First-principles data

DFT (LDA) predicts that Al-doped m-HfO₂ (P21/c, 12.5% cation substitution, charge-compensating vacancies at 3.12% of O sites, dopants sequentially filling neighboring cation planes normal to the polar-phase b axis) (Hf₂₈Al₄O₆₂ cell at its equilibrium lattice parameters) (remark: not checked against measurements) has a calculated band gap (counting any defect levels) of 3.94 eV.
DFT-PBEsol predicts that a single layer of NbOI₂-type NbOI₂ (at -2% strain along the metal-oxygen chain axis with the other axis held, relaxed from a polar start) (remark: not checked against measurements; it has no polar well) has a calculated band gap of 0.60 eV.
rev-vdW-DF2 with spin-orbit coupling gives an α-In₂Se₃ vdW bilayer stacked AbBcA BaCcB with fourfold coordination in the two outer cation planes (compressive normal stress of 4 GPa across the layers, letters run bottom to top, capital letters denote anions) (remark: not checked against measurements; a layer's own planes slip at some shifts, so it may keep its form only by symmetry) a calculated band gap of 0.17 eV.
HSE06 on r2SCAN+rVV10 geometries predicts that HfO₂:Dy (Pca2₁, 6.25% cation-site substitution, 1.56% of O sites vacant for charge balance) (zero pressure, single Hf₃₀Dy₂O₆₃ SQS realization, lowest switching path found with all atoms free to move independently, 32 f.u.) (remark: 4f levels left out) has a calculated band gap (at the transition state) of 5.04 eV.
HSE06 on r2SCAN+rVV10 geometries gives La-doped, O-deficient tetragonal ZrO₂ (P42/nmc) with La on 6.25% of cation sites and compensating vacancies on 1.56% of O sites (lattice-matched to the polar phase's (001) plane under -1% biaxial strain, own minimum-energy orientation, cation disorder from a single Zr₃₀La₂O₆₃ SQS) (remark: not checked against measurements) a calculated band gap (counting any defect levels) of 5.48 eV.
r2SCAN+rVV10 predicts that the 180° domain wall on the (112̄0) plane in wurtzite BN (a-plane (armchair) inversion domain boundary, -2% basal-plane biaxial strain) (remark: not checked against measurements; small changes of the gap are unreliable) has a calculated band gap (of a single domain, on the supercell's k-mesh) of 5.50 eV, a calculated band gap (with the walls, on the supercell's k-mesh) of 5.47 eV, a valence band edge relative to a single domain's of -0.03 eV and a conduction band edge relative to a single domain's of -0.05 eV.
DFT-r2SCAN predicts that tetragonal (P42/nmc) Hf0.5Zr0.5O2 with Cr on 12.5% of the cation sites and compensating vacancies on 3.12% of the O sites (stress-free, one quasi-random Hf14Zr14Cr4O62 cell) (remark: not checked against measurements; the tetragonal cell is distorted, and is tetragonal only on average) has a calculated band gap (counting any defect levels) of 2.06 eV.
HSE06 on r2SCAN+rVV10 geometries predicts that wurtzite AlN with Ca on 4.17% of the cation sites and V on 2.08% of the cation sites (stress-free, one quasi-random Al45Ca2VN48 cell, lowest unconstrained path found for polarization reversal in 48 formula units) has a calculated band gap (at the transition state) of 2.57 eV.
DFT (LDA) gives wurtzite-type ZnO with sodium substituted on 8.33% and gallium on 8.33% of the cation sites (zero stress, one Zn₄₀Na₄Ga₄O₄₈ special quasirandom structure (SQS)) (remark: the same calculation in HSE06 missed its lab check) a calculated band gap (counting any defect levels) of 0.61 eV.
HSE06 on r2SCAN+rVV10 geometries gives monoclinic (P21/c) HfO2 with Mg on 3.12% of the cation sites and compensating vacancies on 1.56% of the O sites (clamped to the polar phase's (111) plane at +1% biaxial strain, in its own lowest orientation, one quasi-random Hf31MgO63 cell) (remark: not checked against measurements) a calculated band gap (counting any defect levels) of 5.46 eV.
DFT (LDA) predicts that Gd-doped wurtzite Al₀.₇₅Sc₀.₂₅N with Gd on 4.17% of cation sites (zero stress, one Al₃₄Sc₁₂Gd₂N₄₈ special quasirandom structure (SQS)) (remark: the same calculation in HSE06 missed its lab check; 4f levels left out) has a calculated band gap (counting any defect levels) of 3.24 eV.
DFT-HSE06 predicts that Er-doped wurtzite AlN with Er on 50% of cation sites (zero stress, one Al₂₄Er₂₄N₄₈ special quasirandom structure (SQS)) (remark: this method missed its lab check; 4f levels left out) has a calculated band gap (counting any defect levels) of 3.52 eV.